{"formula": "rock salt calcium monoselenide", "sg": "Fm-3m", "case": "strained +1.12% in shear between [001] and [110]", "xc": "DFT (PBEsol)", "strain energy [meV/atom]": 0.266, "shear stress component [GPa]": 0.303}
{"formula": "monoclinic W3NbS7Se", "sg": "Pm", "case": "biaxial ε_∥ = -1%, (001) plane", "xc": "GFN1-xTB (tight binding)", "strain energy [meV/atom]": 2.053, "average in-plane normal stress (+ tensile, − compressive) [GPa]": -2.120}
{"formula": "skutterudite cobalt triantimonide", "case": "uniaxial ε_[111] = +1.5%, ε_⊥ = 0", "xc": "DFT (r2SCAN)", "strain energy [meV/atom]": 2.642, "σ (uniaxial, tension positive) [GPa]": 2.459}
{"formula": "monoclinic ordered Sb2Te0.75Se2.25", "sg": "Pm", "case": "+0.5% uniaxial strain parallel to [010]", "xc": "PET-OMat-S+D3(BJ) (machine-learned potential)", "strain energy [meV/atom]": 0.111, "σ (uniaxial, tension positive) [GPa]": 0.242}
{"formula": "rhombohedral AgBiSe2", "sg": "R-3m", "case": "+3.6% uniaxial strain along [11-20]", "xc": "MACE-MPA-0 (machine-learned potential)", "strain energy [meV/atom]": 4.924, "σ (uniaxial, tension positive) [GPa]": 1.744}
{"formula": "trigonal AlSc2Y3N6", "sg": "P3m1", "case": "biaxial ε_∥ = -1%, (0001) plane", "xc": "MACE-MPA-0 (machine-learned potential)", "strain energy [meV/atom]": 3.328, "average in-plane normal stress (+ tensile, − compressive) [GPa]": -4.321}
{"formula": "SrSbP", "sg": "P4/nmm", "case": "+0.8% biaxial strain in the (001) plane", "xc": "LAK", "strain energy [meV/atom]": 1.239, "average in-plane normal stress (+ tensile, − compressive) [GPa]": 0.912}
{"formula": "monoclinic GeSiN2O", "sg": "Cc", "case": "biaxial ε_∥ = +1%, (001) plane", "xc": "MACE-MPA-0 (machine-learned potential)", "strain energy [meV/atom]": 1.948, "average in-plane normal stress (+ tensile, − compressive) [GPa]": 2.344}
{"formula": "orthorhombic CoBaF4", "sg": "Cmc21", "case": "biaxial ε_∥ = +0.5%, (001) plane", "xc": "MACE-MPA-0 (machine-learned potential)", "strain energy [meV/atom]": 0.166, "average in-plane normal stress (+ tensile, − compressive) [GPa]": 0.329}
{"formula": "LiSbSe2", "case": "nanosheet, ε_biax = -1% in plane", "xc": "DFT (PBEsol)", "strain energy [meV/atom]": 2.101, "average in-plane stress σ_2D (+ tensile, − compressive) [N/m]": -1.683}
{"formula": "8H-carborundum", "case": "-4.5% uniaxial strain parallel to [0001]", "xc": "EDIP (force field)", "strain energy [meV/atom]": 27.26, "σ (uniaxial, tension positive) [GPa]": -18.43}
{"formula": "monoclinic Al6Cu2Rh", "sg": "C2/m", "case": "+2% uniaxial strain parallel to [100]", "xc": "PET-OMat-S (machine-learned potential)", "strain energy [meV/atom]": 2.402, "σ (uniaxial, tension positive) [GPa]": 2.333}